Crystal, Theory, Remark, Energy change on swapping places with a surface atom [eV]
a single Ru adatom on Cu(100) with In in a quarter of its top layer, r²SCAN+rVV10, "the adatom is metastable, as it's lower once it enters or rearranges the surface; the added element's arrangement is assumed", -0.929